DFT results

amorphous InGaZnO4, In atom (bonded to 6 O; 3.17 Å from the defect) at an O vacancy (charge +2; the missing O was bonded to 1 In and 3 Zn; nearest metals Zn at 2.0 Å, Zn at 2.1 Å, In at 2.3 Å, Zn at 2.6 Å and In at 3.2 Å) by LAK on r2SCAN geometries (remark: such values missed their lab check, which had only other elements; a learned potential made the glass) -> ¹¹⁵In quadrupole coupling C_Q (eQV_zz/h) -130 MHz